According to PBEsol, BaRu2O6 (barium ruthenium oxide) [P-31m] (remark: doubtful: the average over energy may be far from the value at the Fermi level itself, and can even change the other way) has a DOS within ~0.4 eV of EF of 0.580 states/eV per atom. According to r2SCAN+rVV10, a Fe-for-Pt substitution (Fe_{Pt}) in Mn-Pt-Ni compound Mn3PtNi4 [Cmmm] (substitution level 1/4) has a DOS within ~0.4 eV of EF of 0.564 states/eV per atom, a near-EF spin polarization of -37.77 %, a M_tot per cell of 60.48 μ_B and a largest atomic spin magnetic moment of 3.797 μ_B. At the LDA level, In3S4 (indium sulfide) [I4_1/amd] shows a DOS within ~0.4 eV of EF of 0.324 states/eV per atom. According to HSE06, Sc2BiTe (scandium bismuth telluride) [R-3m] has a DOS within ~0.4 eV of EF of 0.444 states/eV per atom.